We ran DFT-r2SCAN on B3Ba3ClNaO9Y in C222_1, no. 20 and found that its volume is 15.5 Å³/atom. When Hf7Si in C2/m, no. 12 is calculated with DFT-r2SCAN, the volume is 21.0 Å³/atom. When CrMgO4 in Cmcm, no. 63 is calculated with DFT-r2SCAN, the magnetic moment is 0.00 μB/atom. We ran DFT-r2SCAN on Al2C in P-3, no. 147 and found that its volume is 12.9 Å³/atom. When SrCrSnAs2 in Pbcm is calculated with DFT-r2SCAN, the formation energy is -0.65 eV/atom. We ran r2SCAN+rVV10 on Bi2C in Pc, no. 7 and found that its magnetic moment is 0.00 μB/atom. We ran r2SCAN+rVV10 with independent particles and HSE06's gap, where absorption reaches 1 per μm on InO4V in Cmcm, no. 63 (gap: HSE06, wavelength: 589, thickness: 500) and found that its photon energy at which absorption reaches 1 per μm is 4.97 eV. When Cu3VO3 in C2/m is calculated with r2SCAN+U (remark: the magnetic order is undecided), the magnetic moment is 0.14 μB/atom.